Calculated properties

[r2SCAN+rVV10 shifted to the HSE06 gap] Cs2BaCd2S4 [C2/m]: refractive index at 589 nm (at 7° from c) = 2.15, refractive index at 589 nm (along b) = 2.20, refractive index at 589 nm (nearly perpendicular to the bc plane) = 2.21
[r2SCAN+rVV10 shifted to the HSE06 gap] ordered Cd0.75Zn0.25Br2 [R-3m]: refractive index at 589 nm (across c) = 2.07, refractive index at 589 nm (along c) = 2.03
[r2SCAN+rVV10 shifted to the HSE06 gap] F10 Sb1 Ta1 [P-1]: refractive index at 589 nm (at 25° from b) = 1.49, refractive index at 589 nm (at 4° from a) = 1.50, refractive index at 589 nm (at 26° from c) = 1.53
[r2SCAN+rVV10 shifted to the HSE06 gap] Ba1 Cs2 Se4 Th1 [P2/m]: refractive index at 589 nm (at 38° from c) = 2.25, refractive index at 589 nm (along b) = 2.35, refractive index at 589 nm (at 21° from a) = 2.38